interstitial nitrogen just below the aluminum-terminated (001) surface of θ-phase CuAl$_2$, the most weakly bound atom of an adsorbed layer of 5.5 N atoms/nm² (4 per cell), with the others left on the surface, most stable site 2.15 to 5 Å deep by rev-vdW-DF2 (remark: this method missed its lab check on pure metals) => energy relative to N on the surface 0.57 eV